{"compound": "tetragonal Sc₃RhCo₂(101) surface", "space_group": "P4/mmm", "system": "5.9 Å thick layer", "method": "HSE06 hybrid DFT", "net spin moment [μ_B/atom]": 0.27}
{"compound": "orthorhombic NaNiO₂(100) surface", "space_group": "Pmmn", "system": "11.2 Å thick layer", "method": "mBEEF", "net spin moment [μ_B/atom]": 0.35}
{"compound": "monoclinic Co₂SnGe(001) surface", "space_group": "P2₁/c", "system": "5.4 Å thick layer", "method": "HSE06 hybrid DFT", "net spin moment [μ_B/atom]": 0.88}
{"compound": "triclinic MnIr₂Ni₆(001) surface", "space_group": "P-1", "system": "21.6 Å thick layer", "method": "r2SCAN meta-GGA", "remark": "not the ground state", "net spin moment [μ_B/atom]": 0.98}
{"compound": "rhombohedral YMn₃AlGa₃O₁₂", "space_group": "R-3", "method": "r²SCAN+rVV10", "remark": "not the ground state", "net spin moment [μ_B/atom]": 0.60}
{"compound": "ScMoC₂", "system": "(11-20)-oriented slab, approximately 8 Å thick, indexed in the ordered unit cell, with Lu on the outermost Sc sites", "method": "r2SCAN meta-GGA", "net spin moment [μ_B/atom]": 0.15}
{"compound": "Fe4Co4Ni5", "space_group": "I4/m", "method": "DFT (PBEsol)", "net spin moment [μ_B/atom]": 1.55}
{"compound": "NbRh", "system": "(001)-oriented slab, approximately 11 Å thick, with V on the outermost Nb sites", "method": "HSE06 hybrid DFT", "net spin moment [μ_B/atom]": 0.44}
{"compound": "triclinic FeCo₄Ni₇(001) surface", "space_group": "P-1", "system": "18.0 Å thick layer", "method": "DFT (PBEsol)", "net spin moment [μ_B/atom]": 1.17}
{"compound": "rhombohedral CrSb₃Se₈", "space_group": "R-3m", "method": "mBEEF", "net spin moment [μ_B/atom]": 0.18}
{"compound": "monoclinic CaCdFe₂Ge₄O₁₂", "space_group": "C2", "method": "r2SCAN meta-GGA", "net spin moment [μ_B/atom]": 0.40}
{"compound": "tetragonal Fe₂AlSi(110) surface", "space_group": "P4/mmm", "system": "7.9 Å thick layer", "method": "DFT (PBEsol)", "net spin moment [μ_B/atom]": 0.40}
{"compound": "rhombohedral SrCrF₆(11-20) surface", "space_group": "R-3m", "system": "3.6 Å thick layer", "method": "DFT (PBEsol)", "net spin moment [μ_B/atom]": 0.25}
{"compound": "orthorhombic Mn₂VCr₃W₂O₁₆", "space_group": "Imm2", "method": "HSE06 hybrid DFT", "remark": "not the ground state", "net spin moment [μ_B/atom]": 0.71}
{"compound": "AmOCl", "space_group": "P4/nmm", "system": "(100) surface, 5.9 Å film", "method": "HSEsol", "net spin moment [μ_B/atom]": 2.00}
{"compound": "orthorhombic CoPt₂Cu₄(100) surface", "space_group": "Immm", "system": "5.3 Å thick layer", "method": "r²SCAN+rVV10", "net spin moment [μ_B/atom]": 0.34}
{"compound": "USi", "space_group": "Pnma", "system": "(010) surface, 7.0 Å film", "method": "DFT-LDA", "net spin moment [μ_B/atom]": 0.20}
{"compound": "orthorhombic FeCo₁₀Ni", "space_group": "Pmm2", "method": "HSE06 hybrid DFT", "remark": "doubtful: the cell isn't fully relaxed", "net spin moment [μ_B/atom]": 1.96}
{"compound": "CrB-type MnB(001) surface", "system": "4.4 Å thick layer", "method": "DFT (PBEsol)", "net spin moment [μ_B/atom]": 1.05}
{"compound": "tetragonal MnCo₃Ga₄", "space_group": "P4/mmm", "method": "r2SCAN meta-GGA", "net spin moment [μ_B/atom]": 0.57}
{"compound": "Li2FeCoO4", "space_group": "Imm2", "method": "DFT (PBEsol)", "net spin moment [μ_B/atom]": 0.12}
{"compound": "TiFe₂Rh", "system": "(110)-oriented slab, approximately 8 Å thick, with Os on the outermost Fe sites", "method": "r2SCAN meta-GGA", "net spin moment [μ_B/atom]": 0.79}
{"compound": "Mn6Rh5Pd", "space_group": "Cmmm", "method": "DFT (PBEsol)", "net spin moment [μ_B/atom]": 2.10}
{"compound": "tetragonal NbMn₄P₂(100) surface", "space_group": "P4₂/mnm", "system": "16.7 Å thick layer", "method": "DFT (PBEsol)", "remark": "doubtful", "net spin moment [μ_B/atom]": 0.28}